Calculated properties

Formula & Space group & System & Method & Result \\
\hline
CsGaS2-mC16 & C2/c & (010) surface & r2SCAN+rVV10 & semilocal electron affinity 1.26 eV; semilocal ionisation energy 5.01 eV \\
CuInSiS4 & I-4 & - & r2SCAN+rVV10 & formation energy -0.70 eV/atom \\